Computed values

According to PBE+D3(BJ), a free-standing 2D crystal of Mo$_2$SeTe$_3$ (Pm) (2 layers thick) has an electronic density of states near the Fermi level (within about 0.2 eV) of 0.333 states/eV per atom.
According to r2SCAN, V$_2$CdO$_6$ (C2/m) has a minimum distance between any two atoms of 1.639 angstrom.
At the HSE06@PBE level, a sheet of SnPtSe4 (P21/m) (2 layers) shows an ionisation energy of 5.95 eV.
According to PBE+D3(BJ), a sheet of SnGeBi4Te8 (Cm) (2 layers) has a nearest-neighbor distance averaged over all atoms of 3.022 angstrom, a thickness excluding van der Waals radii of 25.20 angstrom and a mean interlayer d-spacing of 13.89 angstrom.
According to LDA, a (11-20) slab of MoHfN$_2$ (P-6m2) (slab thickness = 5.9 Å) has an electron work function of 3.83 eV.
At the PBEsol level, a neutral Ga vacancy in Heusler LiPd2Ga (Fm-3m) (32-atom cell) (remark: doubtful) shows an electronic density of states near the Fermi level (within about 0.4 eV) of 0.294 states/eV per atom.
According to LDA, a (100) slab of stishovite (SiO$_2$) (P4$_2$/mnm) (slab thickness = 8.4 Å) (remark: doubtful: it includes the strain energy of another functional's geometry) has a surface energy per unit area of 1.81 J m⁻². When SiO2 (phase not stated) is measured, the mean surface energy is 0.287 J/m².
At the PET-MAD-S 1.6 (machine-learned potential) level, a (100) slab of Si$_2$CGe (Pmn2$_1$) (slab thickness = 6.6 Å) shows a surface energy per unit area of 0.77 J m⁻².
According to rVV10, a (10-10) slab of hcp Y (slab thickness = 9.3 Å) has an electronic density of states near the Fermi level (within about 0.2 eV) of 2.073 states/eV per atom.
At the PBEsol level, ordered Cs₀.₅Rb₀.₅SbO₃ (Fm3̄m, no. 225) (remark: doubtful) shows an electronic density of states near the Fermi level (within about 0.4 eV) of 0.183 states/eV per atom.
At the PBEsol level, a $\mathrm{Cd_{In}}$ center (site 2 of 2) in In$_2$BAlN$_4$ (I-4) (sublattice concentration 1/10) (remark: doubtful: the moment doesn't fit the electron count, so bands are partly filled on this k-mesh) shows a net spin magnetic moment per cell of 0.852 μ_B and a largest atomic spin magnetic moment of 0.081 μ_B.
According to PBE, A-type Eu2O3 (P-3m1) has an electronic density of states near the Fermi level (within about 0.2 eV) of 1.569 states/eV per atom, a spin polarisation near the Fermi level of 100 % and a largest atomic spin magnetic moment of 6.053 μ_B.
At the optB88-vdW level, a neutral Ga-on-As antisite in Ga2AsSb (P3m1) (36-atom cell) shows an electronic density of states near the Fermi level (within about 0.4 eV) of 0.189 states/eV per atom.
At the PBEsol level, AgCuAl3 (P3m1) shows an average volume per atom of 16.0 Å³ per atom.
According to PBEsol, a neutral $\mathrm{Vac_{O}}$ center (next to 1 Al and 2 Ga) in AlGa$_2$InO$_6$ (Cm) (30-atom supercell) has a mean outward relaxation of the nearest neighbours around the defect of -0.049 angstrom and a maximum displacement of a host atom from its unrelaxed position of 0.758 angstrom.
At the r2SCAN+rVV10 level, In$_2$SbP (P3m1) shows a bulk modulus B$_0$ of 55 GPa.